Calculated properties

r²SCAN with half a core hole gives an O atom (neighbours Ga at 1.82 Å (which has 4 O), Zn at 1.94 Å (4 O), In at 2.07 Å (5 O)) in non-crystalline InGaZnO<sub>4</sub> formed by cooling at 3 kelvin per picosecond (quenched sample no. 6, free of defects, convolved with a 1 eV broadening function, energies calibrated on the observed peak of ZnO) (remark: not checked against measurements; a learned potential made the glass) an O K-edge absorption intensity at the top of peak 1 of 3 (as a cross section) of 0.99 Mb, an absolute height of the 2nd of 3 peaks in the oxygen K-edge absorption spectrum of 1.10 Mb and an O K-edge XANES intensity at the top of peak 3 of 3 (as a cross section) of 0.45 Mb.
r²SCAN with half a core hole gives an O atom (neighbours Zn at 1.91 Å (which has 4 O), Zn at 1.92 Å (4 O), In at 2.07 Å (5 O)) in a-InGaZnO (In:Ga:Zn = 3:1:2) (quenched sample no. 5, free of defects, convolved with a 1 eV broadening function, energies calibrated on the observed peak of ZnO) (remark: not checked against measurements; a learned potential made the glass) an O K-edge XAS cross section at the maximum of the sole peak of 1.33 Mb.
r²SCAN with half a core hole predicts that the mean spectrum of 8 random O atoms in indium gallium oxide (amorphous, 1 In per 2 Ga) (quenched sample no. 2, free of defects, convolved with a 1 eV broadening function, energies calibrated on the observed peak of ZnO) (remark: not checked against measurements; a learned potential made the glass) has an O K-edge absorption intensity at the top of peak 1 of 2 (as a cross section) of 0.91 Mb and an absolute height of the 2nd of 2 peaks in the oxygen K-edge absorption spectrum of 0.87 Mb.
LAK with a full core hole on r²SCAN geometries predicts that an O atom (neighbours Zn at 1.92 Å (which has 4 O), Zn at 1.95 Å (4 O), In at 2.02 Å (5 O)) in a-InGaZnO (In:Ga:Zn = 1:1:2) (quenched sample no. 5, free of defects, convolved with a 1 eV broadening function, energies calibrated on the observed peak of ZnO) (remark: not checked against measurements; a learned potential made the glass) has an O K-edge absorption intensity at the top of peak 1 of 4 (as a cross section) of 0.66 Mb, an absolute height of the 2nd of 4 peaks in the oxygen K-edge absorption spectrum of 0.65 Mb, an O K-edge XANES intensity at the top of peak 3 of 4 (as a cross section) of 0.72 Mb and a σ<sub>peak</sub> (O K-edge, peak 4 of 4) of 0.45 Mb.
r²SCAN with half a core hole predicts that an O atom (neighbours Zn at 1.92 Å (which has 4 O), Zn at 1.98 Å (5 O), In at 2.07 Å (6 O)) in indium zinc oxide (amorphous, 1 In per 2 Zn) (quenched sample no. 3, free of defects, convolved with a 1 eV broadening function, energies calibrated on the observed peak of ZnO) (remark: not checked against measurements; a learned potential made the glass) has an O K-edge absorption intensity at the top of peak 1 of 3 (as a cross section) of 1.21 Mb, an absolute height of the 2nd of 3 peaks in the oxygen K-edge absorption spectrum of 0.69 Mb and an O K-edge XANES intensity at the top of peak 3 of 3 (as a cross section) of 0.58 Mb.
r²SCAN with half a core hole predicts that an O atom (neighbours Ga at 1.86 Å (which has 4 O), Zn at 1.97 Å (4 O), Zn at 2.01 Å (4 O), Zn at 2.34 Å (4 O); 1.54 Å from the defect) at an O vacancy (charge +2; the missing O was bonded to 2 Ga and 2 Zn; nearest metals Zn at 1.6 Å, Zn at 2.1 Å, Ga at 2.4 Å, Ga at 2.9 Å and Zn at 3.1 Å) in amorphous Ga-Zn oxide (Ga:Zn = 1:2) (1 eV broadening, energy scale calibrated to ZnO's measured peak) (remark: not checked against measurements; a learned potential made the glass; includes a lasting rearrangement of the glass) has an O K-edge absorption intensity at the top of peak 1 of 3 (as a cross section) of 1.32 Mb, an absolute height of the 2nd of 3 peaks in the oxygen K-edge absorption spectrum of 0.99 Mb and an O K-edge XANES intensity at the top of peak 3 of 3 (as a cross section) of 0.65 Mb.
r²SCAN with a full core hole predicts that the mean spectrum of 8 random O atoms in indium zinc oxide (amorphous, 1 In per 3 Zn) (quenched sample no. 5, free of defects, convolved with a 1 eV broadening function, energies calibrated on the observed peak of ZnO) (remark: not checked against measurements; a learned potential made the glass) has an O K-edge XAS cross section at the maximum of the sole peak of 0.98 Mb.
LAK with a full core hole on r²SCAN geometries predicts that an O atom (of a hydroxyl; neighbours Zn at 1.92 Å (which has 4 O), Zn at 2.08 Å (5 O), Zn at 2.09 Å (4 O); H at 1.003 Å; 1.0 Å from the defect) at interstitial H (charge +1; as a hydroxyl; nearest metals Zn at 2.5 Å, Zn at 2.6 Å, Zn at 2.6 Å, Zn at 2.7 Å and Zn at 2.7 Å) in gallium zinc oxide (amorphous, 1 Ga per 5 Zn) (broadened by 1 eV, energy scale aligned to the experimental peak of ZnO) (remark: not checked against measurements; a learned potential made the glass; includes a lasting rearrangement of the glass) has an O K-edge absorption intensity at the top of peak 1 of 3 (as a cross section) of 0.75 Mb, an absolute height of the 2nd of 3 peaks in the oxygen K-edge absorption spectrum of 1.44 Mb and an O K-edge XANES intensity at the top of peak 3 of 3 (as a cross section) of 0.51 Mb.
LAK with a full core hole on r²SCAN geometries predicts that an O atom (neighbours Ga at 1.91 Å (which has 4 O), In at 2.12 Å (5 O), In at 2.21 Å (5 O), In at 2.31 Å (6 O); 2.32 Å from the defect) at an O vacancy (charge 0; the missing O was bonded to 4 In; nearest metals In at 1.7 Å, In at 1.9 Å, In at 2.3 Å, In at 2.4 Å and Ga at 3.5 Å) in indium gallium oxide (amorphous, 2 In per 1 Ga) (broadened by 1 eV, energy scale aligned to the experimental peak of ZnO) (remark: not checked against measurements; a learned potential made the glass; it may ionize in a larger cell) has an O K-edge absorption intensity at the top of peak 1 of 3 (as a cross section) of 0.95 Mb, an absolute height of the 2nd of 3 peaks in the oxygen K-edge absorption spectrum of 0.66 Mb and an O K-edge XANES intensity at the top of peak 3 of 3 (as a cross section) of 0.74 Mb.
r²SCAN with half a core hole gives the mean spectrum of 8 random O atoms in amorphous In-Ga-Zn oxide (In:Ga:Zn = 1:4:1) (defect-free, quenched sample 6, 1 eV broadening, energy scale calibrated to ZnO's measured peak) (remark: not checked against measurements; a learned potential made the glass) an O K-edge XAS cross section at the maximum of the sole peak of 1.02 Mb.
LAK with a full core hole on r²SCAN geometries gives an O atom (neighbours Ga at 1.83 Å (which has 5 O), Ga at 1.89 Å (4 O), Ga at 1.99 Å (6 O)) in indium gallium oxide (amorphous, 1 In per 5 Ga) (quenched sample no. 2, free of defects, convolved with a 1 eV broadening function, energies calibrated on the observed peak of ZnO) (remark: not checked against measurements; a learned potential made the glass) an O K-edge absorption intensity at the top of peak 1 of 3 (as a cross section) of 1.28 Mb, an absolute height of the 2nd of 3 peaks in the oxygen K-edge absorption spectrum of 0.74 Mb and an O K-edge XANES intensity at the top of peak 3 of 3 (as a cross section) of 0.45 Mb.
r²SCAN with a full core hole predicts that an O atom (neighbours In at 2.16 Å (which has 6 O), In at 2.17 Å (6 O), In at 2.19 Å (5 O), In at 2.20 Å (5 O); 2.98 Å from the defect) at an O vacancy (charge +2; the missing O was bonded to 2 In and 2 Zn; nearest metals In at 2.3 Å, In at 2.6 Å, Zn at 2.7 Å, Zn at 3.0 Å and Zn at 3.1 Å) in amorphous In-Ga-Zn oxide (In:Ga:Zn = 2:1:3) (1 eV broadening, energy scale calibrated to ZnO's measured peak) (remark: not checked against measurements; a learned potential made the glass) has an O K-edge absorption intensity at the top of peak 1 of 3 (as a cross section) of 1.26 Mb, an absolute height of the 2nd of 3 peaks in the oxygen K-edge absorption spectrum of 0.78 Mb and an O K-edge XANES intensity at the top of peak 3 of 3 (as a cross section) of 0.63 Mb.